Calculated properties

AlSBr [Pmmn], Be replacing Al / derived from HSE06, and from the study of a defect (r²SCAN+rVV10, against HSE06's band edges, with one trapped carrier's self-interaction removed) / depth of the dopant acceptor level from the nearest band edge 1.01 eV
Cd3SiO5 [P4/nmm], Na on Cd's site / derived from HSE06, and from the study of a defect (r²SCAN, against HSE06's band edges, with one trapped carrier's self-interaction removed) / depth of the dopant acceptor level from the nearest band edge 0.86 eV
BiAsO3 [Pna21], Ge on As's site / derived from HSE06, and from the study of a defect (r²SCAN, against HSE06's band edges) / depth of the dopant acceptor level from the nearest band edge 2.01 eV
SnMg2PbO6 [R3], Li replacing Mg / derived from HSE06, and from the study of a defect (r²SCAN, against HSE06's band edges, with one trapped carrier's self-interaction removed) / depth of the dopant acceptor level from the nearest band edge 1.15 eV
InOF [Pmmn], Zn replacing In / derived from HSE06, and from the study of a defect (r²SCAN+rVV10, against HSE06's band edges, with one trapped carrier's self-interaction removed) / depth of the dopant acceptor level from the nearest band edge 1.42 eV
NbLa3O7 [Pnma], Ca replacing La / derived from HSE06, and from the study of a defect (r²SCAN, against HSE06's band edges) / depth of the dopant acceptor level from the nearest band edge 0.91 eV
Ruddlesden-Popper SnBa2O4, K replacing Ba / derived from HSE06, and from the study of a defect (r²SCAN, against HSE06's band edges, with one trapped carrier's self-interaction removed) / depth of the dopant acceptor level from the nearest band edge 0.83 eV
IrLaO3 [Pnma], Ca replacing La / derived from HSE06, and from the study of a defect (r²SCAN, against HSE06's band edges, with one trapped carrier's self-interaction removed) / depth of the dopant acceptor level from the nearest band edge 0.19 eV